Calculated properties

crystal; space group; method; result
Cu₃Mg₂SbO₆; R-3c, #167; harmonic phonons in HSE06 (as a correction to r2SCAN's); "average phonon frequency (HSE06) 359 cm-1; harmonic ZPVE at the HSE06 level 66.8 meV atom⁻¹; minimum phonon frequency over cell-doubling q-points from HSE06 (negative values denote imaginary frequencies) 31 cm-1; upper limit of the phonon spectrum calculated with HSE06 785 cm-1; HSE06-calculated single-axis √⟨u²⟩ of O at T = 0 K 0.0515 Å; HSE06 mean force constant of O 250 N/m"
α-BaZn2As2; Pnma; harmonic phonons in HSE06 (as a correction to r2SCAN's); "average phonon frequency (HSE06) 131 cm-1; harmonic ZPVE at the HSE06 level 24.4 meV atom⁻¹; minimum phonon frequency over cell-doubling q-points from HSE06 (negative values denote imaginary frequencies) 32 cm-1; upper limit of the phonon spectrum calculated with HSE06 229 cm-1; HSE06-calculated single-axis √⟨u²⟩ of Zn at T = 0 K 0.04772 Å"
Cu2ZnSiSe2S2; C2; harmonic phonons in HSE06 (as a correction to r2SCAN's); "average phonon frequency (HSE06) 204 cm-1; harmonic ZPVE at the HSE06 level 38.0 meV atom⁻¹; minimum phonon frequency over cell-doubling q-points from HSE06 (negative values denote imaginary frequencies) 55 cm-1; upper limit of the phonon spectrum calculated with HSE06 519 cm-1"
SrFeSbO₅; C2/c, #15; harmonic phonons in HSE06 (as a correction to r2SCAN's, with PBEsol+U's Born charges); "average phonon frequency (HSE06) 360 cm-1; harmonic ZPVE at the HSE06 level 66.9 meV atom⁻¹; minimum phonon frequency over cell-doubling q-points from HSE06 (negative values denote imaginary frequencies) 42 cm-1; upper limit of the phonon spectrum calculated with HSE06 830 cm-1; HSE06-calculated single-axis √⟨u²⟩ of Sr at T = 0 K 0.0429 Å; HSE06 mean force constant of Sr 114.1 N/m"
Ca6ZrO8; Fm-3m; harmonic phonons in HSE06 (as a correction to r2SCAN's); "average phonon frequency (HSE06) 309 cm-1; harmonic ZPVE at the HSE06 level 57.4 meV atom⁻¹; lowest HSE06 phonon frequency among modes that double the primitive cell (negative if imaginary) 97.5 cm-1; upper limit of the phonon spectrum calculated with HSE06 622 cm-1"
Sr4MnTiO8; Cmmm; harmonic phonons in HSE06 (as a correction to r2SCAN's, with PBEsol+U's Born charges); "average phonon frequency (HSE06) 314.4 cm-1; harmonic ZPVE at the HSE06 level 58.5 meV atom⁻¹; minimum phonon frequency over cell-doubling q-points from HSE06 (negative values denote imaginary frequencies) 75 cm-1; highest phonon wavenumber from the HSE06 hybrid functional 818 cm-1"
Ni₂V₄O₉ (nickel vanadium oxide); Cc, #9; harmonic phonons in HSE06 (with PBEsol+U's Born charges); "average phonon frequency (HSE06) 384 cm-1; harmonic ZPVE at the HSE06 level 71.4 meV atom⁻¹; minimum phonon frequency over cell-doubling q-points from HSE06 (negative values denote imaginary frequencies) 53 cm-1; upper limit of the phonon spectrum calculated with HSE06 837 cm-1; HSE06 mean force constant of O 218 N/m; HSE06 oxygen phonon band center 455 cm-1"
Li₃LuO₃ (lithium lutetium oxide); R-3, #148; harmonic phonons in HSE06 (as a correction to r2SCAN's); "average phonon frequency (HSE06) 376 cm-1; harmonic ZPVE at the HSE06 level 69.9 meV atom⁻¹; minimum phonon frequency over cell-doubling q-points from HSE06 (negative values denote imaginary frequencies) 71 cm-1; upper limit of the phonon spectrum calculated with HSE06 729 cm-1; HSE06-calculated single-axis √⟨u²⟩ of Li at T = 0 K 0.0804 Å; HSE06 mean force constant of Li 84.6 N/m"
BeGa₂O₄ (beryllium gallium oxide); P2₁/m, #11; harmonic phonons in HSE06 (as a correction to r2SCAN's); "average phonon frequency (HSE06) 448.9 cm-1; harmonic ZPVE at the HSE06 level 83.5 meV atom⁻¹; minimum phonon frequency over cell-doubling q-points from HSE06 (negative values denote imaginary frequencies) 54 cm-1; highest phonon wavenumber from the HSE06 hybrid functional 917 cm-1"
DyAl₃(BO₃)₄ (dysprosium aluminoborate); R32, #155; harmonic phonons in HSE06 (as a correction to r2SCAN's); "average phonon frequency (HSE06) 587.9 cm-1; harmonic ZPVE at the HSE06 level 109.3 meV atom⁻¹; minimum phonon frequency over cell-doubling q-points from HSE06 (negative values denote imaginary frequencies) 65 cm-1; highest phonon wavenumber from the HSE06 hybrid functional 1484 cm-1"
Mg3ZnO4; Pm-3m; harmonic phonons in HSE06 (as a correction to r2SCAN's); "average phonon frequency (HSE06) 365 cm-1; harmonic ZPVE at the HSE06 level 67.9 meV atom⁻¹; minimum phonon frequency over cell-doubling q-points from HSE06 (negative values denote imaginary frequencies) 144 cm-1; upper limit of the phonon spectrum calculated with HSE06 672 cm-1; HSE06-calculated single-axis √⟨u²⟩ of Zn at T = 0 K 0.03885 Å"
PbTi(BO₃)₂; R-3, #148; harmonic phonons in HSE06 (as a correction to r2SCAN's); "average phonon frequency (HSE06) 507 cm-1; harmonic ZPVE at the HSE06 level 94.2 meV atom⁻¹; minimum phonon frequency over cell-doubling q-points from HSE06 (negative values denote imaginary frequencies) 38 cm-1; highest phonon wavenumber from the HSE06 hybrid functional 1395 cm-1"
Al₈SiO₁₄; Pmc2₁, #26; harmonic phonons in HSE06 (as a correction to r2SCAN's); "average phonon frequency (HSE06) 505 cm-1; harmonic ZPVE at the HSE06 level 93.9 meV atom⁻¹; minimum phonon frequency over cell-doubling q-points from HSE06 (negative values denote imaginary frequencies) 32 cm-1; upper limit of the phonon spectrum calculated with HSE06 1091 cm-1; HSE06-calculated single-axis √⟨u²⟩ of O at T = 0 K 0.0521 Å; HSE06 mean force constant of O 323 N/m"